Calculated properties

[r2SCAN] zincblende cuprous chloride, (110) surface, 9.4 Å thick film: IP = 5.35 eV
[SCAN] BaClBr (space group P4/nmm), (100) surface, 7.4 Å film: electron affinity (EA) = 2.16 eV
[PBEsol] GeTi2O6 (space group C2, #5), (001) surface, 11.9 Å thick film: average nearest-neighbor distance = 1.737 Å, extent of the slab's atomic coordinates along the surface normal = 11.46 Å, min. internuclear distance = 1.637 Å
[PBEsol] HfSnO4, (010) film, about 7 Å thick ({100} on the underlying tetragonal axes), with S for the outermost O: electron affinity (EA) = 5.41 eV